First-principles data

α-cristobalite SiO2(101) with 4.9 single silanols per nm², band of the Si-O stretch of OH bonded to Si (mixed with the bend of OH bonded to Si; motion of the slab's own bonds; the lower in wavenumber of 2 such; one mode per cell) at the reacting site after the step O-SiMe3* + AlMe3 → O-AlMe2* + SiMe4 (earlier: SiMe3(NMe2) binds at O-H and loses NMe2 as HNMe2), 1.6 nm² cell; GGA-PBEsol (remark: not checked against measurements; the product may have lower forms; rough, from few k-points); infrared intensity (per cell, summed over both in-plane directions): 62 km/mol